Calculated properties

W at the Hf position in monoclinic HfO2 (space group P2_1/c) (charge +1, spin 1/2, about C1 symmetry, nucleus: Hf with 7 O at 2.04 to 2.23 Å, 3.42 Å from the atom with the most spin) was studied in r2SCAN on HSE06 geometries (remark: hardly checked against measurements for such a metal; the isotropic part lacks core polarization), where its A_iso(¹⁷⁷Hf) equals 27.1 MHz and its ¹⁷⁷Hf anisotropic hyperfine parameter b (A∥ = a + 2b) equals 0.92 MHz.
Within r2SCAN, yttrium-doped wurtzite GaN (33.3% of cation sites) (stress-free, one quasi-random Ga32Y16N48 cell) (remark: not checked against measurements) is found to have an open-circuit LA velocity along c, vL^D of 6.52 km/s.
Within PBEsol ΔSCF on r2SCAN geometries, a Hf atom (bonded to 7 O at 2.04 to 2.57 Å; 2.9 Å into the amorphous HfO2 from the electrode's outer plane) in a stack of MIM capacitor with TiN(001) electrodes, amorphous HfO2 and amorphous SiO2 dielectrics and 1.7 added O per nm² (remark: atoms' shifts narrowly missed their lab check; one small model of the interface; a final state screened by an electron from the metal, up to 1 eV under the poorly screened one; the oxide's binding energies are probably too high) is found to have a Hf 4f chemical shift with respect to HfF4 vapour (solid's binding energy from the Fermi level, vapour's from the vacuum level) of -8.01 eV.
Within PBEsol ΔSCF on r2SCAN+rVV10 geometries, a C atom (in C2H6N; bonded to 3 H and N; one of 2 alike) of the adsorbed product of the step SiMe3(NMe2) → SiMe3* + NMe2* on bare Cu(111) (coverage 1.14 per nm²) (remark: not checked against measurements; the product may have lower forms) is found to have a C 1s core-electron binding energy shift (ΔCEBE) from C with 3 H and one N as bonded neighbours in an isolated DMATMS molecule, adsorbate-free work function added of -1.33 eV.